Computed values

With r2SCAN, we obtain for missing O atom with N added, near the boundary of amorphous HfO2 on amorphous In2O3 (depth in a-HfO2 = 2.0 Å, relative to interface 1) (remark: one site in one model; a metastable level in HSE06; the defect moves or rebonds away from this site; includes a wider rearrangement of the stack; the same calculation in HSE06 missed its lab check) a Fermi level above the amorphous In2O3 VBM at which charge states +3 and +2 have equal formation energy of 0.90 eV.